First-principles data

Compound	Space group	Functional	Result
CrCo$_{5}$Al$_{4}$ intermetallic	P4/mmm, no. 123	r2SCAN meta-GGA	shortest Co–Al distance 2.44 Å; shortest Cr–Co distance 2.44 Å
lithium iron fluoride LiFeF$_{4}$	C2/c, no. 15	r²SCAN+U	shortest Li–F distance 1.88 Å; shortest Fe–F distance 1.92 Å
NaAgCO$_{3}$	C2/c, no. 15	r2SCAN meta-GGA	shortest C–O distance 1.27 Å; shortest Ag–O distance 2.08 Å; shortest Na–O distance 2.27 Å
AuIn2Se	Cmc21	r²SCAN+rVV10	shortest Au–In distance 2.68 Å; shortest In–Se distance 2.69 Å